Calculated properties

formula  space group  system  measured  method  remark  theoretical VBM–CBM gap [eV]
NiIrCu12  P-1  -  -  r2SCAN  -  0.0
CaSnO<sub>3</sub>  -  (110) thin film, approximately 12 Å thick, indexed in the unit cell of the ordered structure  -  LDA  -  1.6
RhIr<sub>2</sub>Te<sub>6</sub>  C2/m  -  -  r2SCAN+D3(BJ)  -  0.0
Ti<sub>4</sub>Ga<sub>5</sub>Sn(110) surface  P4/m  4.5 Å thin film  -  HSE06  -  0.0
YMnFeGe<sub>2</sub>  I-4m2  -  -  MS-B86bl  -  0.0
LaPd<sub>2</sub>Ga  R-3m  -  -  HISS  -  0.0
LuSc<sub>5</sub>Se<sub>4</sub>S<sub>4</sub>  P-1  -  -  PBEsol  -  0.0
Al2SiTe  I-42d  -  -  HSE06  -  1.6
MgAlFe2Ni4C2  I4/mmm  -  -  r2SCAN  -  0.0
LuMoO4Cl  P-1  (001) surface, 13.0 Å film  -  HISS+SOC  -  4.3
KSrBr<sub>3</sub>(100) surface  Cmcm  8.8 Å thin film  -  HISS+SOC  -  5.1
NbNi2Al3  P4/mmm  -  -  r2SCAN  -  0.0
AgHg3SbO6  R-3c  -  -  r2SCAN  doubtful: two programs disagree under PBEsol  1.0
Pb<sub>2</sub>CdS<sub>3</sub>(100) surface  Immm  6.0 Å thin film  -  PBEsol  -  0.0
Ag<sub>6</sub>Cu(11-20) surface  R-3m  5.7 Å thin film  -  WC  -  0.0
In2Bi2S2SeTe3  Imm2  -  -  r2SCAN  -  0.0
HfZr<sub>2</sub>NbN<sub>4</sub>  R3m  -  -  HSE03  -  0.0
Sc<sub>4</sub>RhGa<sub>3</sub>(110) surface  P4/mmm  11.6 Å thin film  -  HSEsol  -  0.0
ordered Cs<sub>0.5</sub>Rb<sub>0.5</sub>InBr<sub>2</sub>  C2  -  -  r2SCAN  -  2.5
RbLiGeF6  P312  -  -  HISS+SOC  -  9.9
FeRhS4  P21/c  (010) surface, 11.0 Å film  -  HSE06  doubtful  0.6
Ti2Ni2AlBi  I-42d  (110) surface, 10.3 Å film  -  HSE06  -  0.3
L12 Pd<sub>3</sub>Fe  -  -  band gap 0 eV (a metal, no gap)  HSE06  -  0.0
PbSe  P63/mmc  (11-20) surface, 8.4 Å film  bulk PbSe (phase not stated): band gap 0.27 eV (300 K, direct, at L point)  sX-LDA  -  1.0